Calculated properties

r²SCAN+rVV10 gives Fm-3m PbS(100) on Pnma SrZrO3(010) a work of interfacial separation of 1.33 J/m^2, a shortest interatomic distance across the interface of 2.65 Å and an interfacial dipole of 0.454 eV.

r²SCAN+rVV10 gives Xe(111) [Fm$\bar{3}$m] on top of GdTaO$_4$(010) [P2/c] a work of interfacial separation of 0.209 J/m^2, a shortest interatomic distance across the interface of 3.51 Å and an interfacial dipole of -0.196 eV.

r²SCAN+rVV10 gives Cu(001) in contact with Ta-terminated Ta$_2$N(10$\bar{1}$1) a work of separation (WoS) of 4.11 J/m^2, an effective work of adhesion min(W$_{sep}$, 2γ_metal) of 4.04 J/m^2, a Young contact angle θ$_Y$ of 0 ° and an interfacial distance of 1.12 Å.

r²SCAN+rVV10 gives P6/mmm TaB2(0001) on I-42m Cu2ZnSiTe4(103) (remark: this method failed a lab check: work of separation) a work of interfacial separation of 2.75 J/m^2.

r²SCAN+rVV10 gives Ag$_2$SiO$_3$(001) [P2$_1$2$_1$2$_1$] on top of Ca$_4$P$_2$O(001) [I4/mmm] a work of interfacial separation of 1.94 J/m^2, a shortest interatomic distance across the interface of 2.15 Å and an interfacial dipole of 0.900 eV.

r²SCAN+rVV10 predicts that SrHg(100) [Pm$\bar{3}$m] on top of TaN(100) [Fm$\bar{3}$m] has a work of interfacial separation of 1.23 J/m^2, a shortest interatomic distance across the interface of 2.49 Å and a Φ(SrHg) − Φ(TaN) of 0.789 eV.

r²SCAN+rVV10 gives Pd(001) in contact with anatase-structured TiO$_2$(001) (remark: this method failed a lab check: a work of adhesion's change between two substrates) a work of separation (WoS) of 1.44 J/m^2, an effective work of adhesion min(W$_{sep}$, 2γ_metal) of 1.44 J/m^2 and a Young contact angle θ$_Y$ of 108 °.

r²SCAN+rVV10 predicts that NbRuSb(110) [F$\bar{4}$3m] on top of LuPO$_4$(100) [I4$_1$/amd] has a work of interfacial separation of 1.37 J/m^2, a shortest interatomic distance across the interface of 2.14 Å and an interfacial dipole of 0.343 eV.

r²SCAN+rVV10 gives F-43m AlP(110) on Fd-3m Ca2Ta2O7(110) a work of interfacial separation of 1.11 J/m^2, a shortest interatomic distance across the interface of 1.82 Å and an interfacial dipole of 1.47 eV.

r²SCAN+rVV10 predicts that P21/c NdSe2(10-2) on R-3m RbSmSe2(10-14) has a work of interfacial separation of 0.743 J/m^2, a shortest interatomic distance across the interface of 2.80 Å and an interfacial dipole of 1.66 eV.

r²SCAN+rVV10 gives P212121 BaSiO3(001) on R-3c PrAlO3(10-11) a work of interfacial separation of 1.17 J/m^2, a shortest interatomic distance across the interface of 2.39 Å and an interfacial dipole of -0.599 eV.

r²SCAN+rVV10 predicts that TiN(001) in contact with TaN-terminated Ta$_2$N(10$\bar{1}$1) has a work of separation (WoS) of 1.79 J/m^2, an effective work of adhesion min(W$_{sep}$, 2γ_metal) of 1.79 J/m^2, a Young contact angle θ$_Y$ of 89.8 ° and an interfacial distance of 2.10 Å.

r²SCAN+rVV10 predicts that Fm-3m ErAs(100) on Fm-3m Pt(100) has a work of interfacial separation of 3.23 J/m^2, a shortest interatomic distance across the interface of 2.72 Å and a Φ(ErAs) − Φ(Pt) of -1.72 eV.

r²SCAN+rVV10 predicts that Pd$_3$B(001) [Pnma] on top of Mo$_2$B(101) [I4/mcm] has a work of interfacial separation of 4.35 J/m^2, a shortest interatomic distance across the interface of 1.86 Å and a Φ(Pd$_3$B) − Φ(Mo$_2$B) of 0.925 eV.

r²SCAN+rVV10 predicts that I4/mmm Pt2Si(101) on C2/m Gd3BiO3(20-1), fit 2 (remark: this method failed a lab check: work of separation) has a work of interfacial separation of 2.39 J/m^2.

r²SCAN+rVV10 predicts that Pm-3m VRh3(111) on Pnnm RuAs2(010) (remark: this method failed a lab check: work of separation) has a work of interfacial separation of 3.02 J/m^2.